Calculated properties

When K4Ba2SnP4 (space group Cc) is calculated with r²SCAN+rVV10, the E_above_hull is 0.0 meV per atom, the E_coh is 3.14 eV/atom, the ρ is 3.15 g/cc and the E_form (SOC) is -0.793 eV/atom.
When Pt₂Sr₃ (space group R3̄) is calculated with r²SCAN, the mean Bader charge on strontium atoms is 1.23 e and the mean Bader charge on platinum atoms is -1.83 e.
We ran r²SCAN with spin–orbit coupling on SrPbSiS4 (space group P21/m) and found that its r2SCAN+SOC band gap is 2.16 eV.
When C9H8OS (space group P212121) is calculated with r²SCAN+rVV10, the electron effective mass along [100] is 2.7 m_e, the electron m* (∥ c) is 5.7 m_e and the electron mass parallel to the b-axis is 7.9 m_e.
We ran r²SCAN+U on F₆MnRb₂Sb (space group I4/mmm) and found that its EFG tensor eigenvalue V_zz for Rb is 1.92 ×10²¹ V/m², its Rb-site field-gradient asymmetry parameter is 0.00, its absolute value of the nuclear quadrupole coupling constant of rubidium is 6.20 MHz, its highest zero-field quadrupole resonance frequency of the Rb nuclei is 3.10 MHz, its EFG tensor eigenvalue V_zz for Mn is -5.38 ×10²¹ V/m² and its Mn-site field-gradient asymmetry parameter is 0.00.
In experiments on AsIrSb (phase not stated), the band gap is 0.4 eV (ceramic, approximate thermal gap, sintered sample, data up to 800 K, resistivity versus temperature). When AsIrSb (space group P2₁/c) is calculated with HSE06, the computed band gap E_g is 1.28 eV.
We ran r²SCAN on CaMgAu4Zn2 (space group R-3m) and found that its real part ε_1 of the complex permittivity for 633 nm light is -19 and its imaginary part of the dielectric constant at a wavelength of 633 nm is 11.
When In₆Mg₂Sn (space group P1̄) is calculated with r²SCAN, the C45 is 3.0 GPa, the C46 is 1.0 GPa and the C56 is -0.9 GPa.